| Crystal | Space group | Functional | Result |
|---|---|---|---|
| GdZnAsO | P4/nmm | r²SCAN | VB1–VB2 splitting in the spin channel of the VBM 0.00 eV |
| K₃Sr₂PtO₆ | No. 12 | r²SCAN | VB1–VB2 splitting in the spin channel of the VBM 0.02 eV |
| Rb₂CoPd₂S₄ | No. 69 | r2SCAN+rVV10 | VB1–VB2 splitting in the spin channel of the VBM 0.26 eV |
| Ca₂MnN₃ | No. 64 | r²SCAN | VB1–VB2 splitting in the spin channel of the VBM 0.00 eV |
| K₃MnSc₂S₆ | No. 12 | r²SCAN | VB1–VB2 splitting in the spin channel of the VBM 0.25 eV |
| KNiInF₆ | No. 163 | r2SCAN+U | VB1–VB2 splitting in the spin channel of the VBM 0.00 eV; absolute VBM↑–VBM↓ separation 0.15 eV |
| La₃Al₂MoO₉ | No. 164 | r2SCAN+U | VB1–VB2 splitting in the spin channel of the VBM 0.18 eV |
| Li₅Ce₅Si₄N₁₂ | No. 117 | r²SCAN | VB1–VB2 splitting in the spin channel of the VBM 0.00 eV; absolute VBM↑–VBM↓ separation 2.42 eV |
| CaFeCmHfO₆ | No. 216 | r2SCAN+U | VB1–VB2 splitting in the spin channel of the VBM 0.00 eV |
| MnSn₄Se₅ | No. 79 | r2SCAN+rVV10 | VB1–VB2 splitting in the spin channel of the VBM 0.18 eV |
| Lu₆IrO₁₂ | No. 148 | r²SCAN | VB1–VB2 splitting in the spin channel of the VBM 0.00 eV |
| K₃CaV₂O₈ | No. 12 | r²SCAN | VB1–VB2 splitting in the spin channel of the VBM 0.00 eV |
| Ba₂LuNpO₆ | No. 225 | r²SCAN | VB1–VB2 splitting in the spin channel of the VBM 0.66 eV |
| MnCr₂Se₃S | No. 8 | r²SCAN | VB1–VB2 splitting in the spin channel of the VBM 0.00 eV |
| NaTlMoCl₆ | No. 163 | r2SCAN+U+rVV10 | VB1–VB2 splitting in the spin channel of the VBM 0.14 eV |
| NiAu₂(NH₃)₂(CN)₄ | No. 15 | r2SCAN+rVV10 | VB1–VB2 splitting in the spin channel of the VBM 0.63 eV |